Computed values

## Nb2Se(1 0 0) (C2/m, No. 12), 6.9 Å thick layer
r2SCAN results
remark: doubtful
near-Fermi-level density of states (DOS, window half-width ≈ 0.2 eV): 0.604 states/eV per atom

## alpha′-InAg3(3 1 1), 7.5 Å thick layer
PBEsol results
remark: doubtful
near-Fermi-level density of states (DOS, window half-width ≈ 0.2 eV): 0.372 states/eV per atom

## LaNiGe (P4/nmm), (100) surface, 4.2 Å film
PBEsol results
near-Fermi-level density of states (DOS, window half-width ≈ 0.2 eV): 1.121 states/eV per atom

## NbZr5C5(1 0 0) (C2/m, No. 12), 14.7 Å thick layer
PBEsol results
near-Fermi-level density of states (DOS, window half-width ≈ 0.2 eV): 0.405 states/eV per atom

## In2Ba4O(0 0 1) (I4_1/amd, No. 141), 15.2 Å thick layer
r2SCAN results
near-Fermi-level density of states (DOS, window half-width ≈ 0.2 eV): 1.064 states/eV per atom

## BaMgPtGe2 (I-4m2), (100) surface, 6.6 Å film
SG4 results
near-Fermi-level density of states (DOS, window half-width ≈ 0.2 eV): 0.588 states/eV per atom

## Al3Y2Si2(1 0 0) (C2/m, No. 12), 19.8 Å thick layer
r2SCAN+D3(BJ) results
near-Fermi-level density of states (DOS, window half-width ≈ 0.2 eV): 0.399 states/eV per atom

## Sn6Ru4Ca(0 0 1) (I-42m, No. 121), 4.9 Å thick layer
r2SCAN results
remark: doubtful
near-Fermi-level density of states (DOS, window half-width ≈ 0.2 eV): 0.972 states/eV per atom